Calculated properties

reaction Ru(C6H6)(tmm)* + O* → Ru(cyclo[CCHCHCHCHCH])(tmm)* + OH* on Ru(0001), tmm: trimethylenemethane
functional: r2SCAN+rVV10//rev-vdW-DF2
remark: this method puts whole depositions too far uphill
reaction energy (each species adsorbed separately): -2.75 eV

*CH₂C(CH)N → *CHC(CH)N + *H over Mo(111)
functional: rev-vdW-DF2
remark: not checked against measurements
reaction energy (each species adsorbed separately): -0.22 eV

H-terminated Si(100)-(2×1), one H per dimer atom, etch step (*Ge)(*Si)(*SiH)SiH + H(g) → (*Ge)(*Si)SiH2 + *SiH• (H• breaking the Si-Si dimer bond; Ge in place of one of the site's Si neighbours), in-plane supercell area: 1.18 nm2
functional: r2SCAN+rVV10
remark: not checked against measurements
reaction energy (from the separated reactants to the product): -1.31 eV

scission of surface-bound CHCC(C)CHCHC into surface-bound CHCCCHCHC and a carbon adatom on Ir(211)
functional: optB88-vdW//rev-vdW-DF2
remark: not checked against measurements
reaction energy (each species adsorbed separately): -0.10 eV